DFT results

[ωB97M-V//ωB97X-D3(BJ)] gas-phase dissociative ionization e⁻ + In(NHMe) → In⁺ + NHMe + 2 e⁻ (remark: not checked against measurements): thermodynamic threshold (T = 0 K) = 8.43 eV
[r2SCAN+rVV10//rev-vdW-DF2] surface reaction NH3(ads) + O(ads) → NH2(ads) + OH(ads) on Cu(111) (remark: not checked against measurements): surface reaction energy ΔE, each adsorbate in its own cell = -0.14 eV
[HSE06 ΔSCF on r2SCAN+rVV10 geometries] a-HfO2 (6.7 OH/nm²), Si atom (bonded to 3 H and N) of intact adsorbed SiH3(NiPr2), surface coverage 0.84 nm⁻² (remark: its lab check passed, but had no case like this; one small patch, and a learned potential made the glass): Si 2p3/2 core ionization energy (relative to the vacuum level of the surface with no adsorbate, calibrated using one experimental peak) = 105.72 eV
[CCSD(T)//ωB97X-D3(BJ)] the gas-phase dissociative ionization e⁻ + AlMe(NMe3) → Al(NMe3) + CH3⁺ + 2 e⁻ (remark: not checked against measurements): thermodynamic threshold (T = 0 K) = 12.78 eV
[HSE] fluorine substituting for oxygen in amorphous indium gallium zinc oxide (In:Ga:Zn = 2:1:1), O site with Zn–O = 1.98 Å and In–O = 2.07, 2.15, 2.28 Å before defect formation, E_F = E_CBM, chemical potentials from ½F2 and ½O2 (remark: a learned potential made the glass; not checked against measurements; one site in one model): formation energy at charge +1 = -1.26 eV, formation energy at charge -1 = -0.24 eV
[r2SCAN+rVV10] clean Si(100)-p(2×2) with buckled dimers, band of the skeletal bend at N bonded to two C, Hf and Si (mixed with the skeletal bend at Si bonded to N and three Si; Hf-N stretch of N bonded to two C, Hf and Si; one mode per cell) at the reacting site after the step Hf(NEtMe)4 → Hf(NEtMe)3* + NEtMe*, in-plane cell area of 1.2 nm² (remark: the product may have lower forms): portion of the band attributable to the stated motion = 28 %
[r2SCAN+rVV10] Si(nPr)Cl3 adsorbed on Ru(0001), with a full layer of H in fcc hollows, coverage 0.99 per nm², intact: slab deformation energy = 0.00 eV, ΔE_def of the adsorbate = 0.02 eV, interaction energy of adsorbate and substrate frozen in their adsorbed geometries = -0.63 eV, dispersion component of the adsorption energy from the nonlocal correlation functional = -0.51 eV
[HSE06 on r2SCAN+rVV10 geometries] AbbA BccB-stacked parallel GaS bilayer, site order bottom to top, uppercase = anion, E_ext = D/ε0 along +z (up), fixed ions (remark: not checked against measurements): α_zz/ε_0 (out-of-plane electronic polarizability per area, from the slope of potential step vs. field) = 12.29 angstrom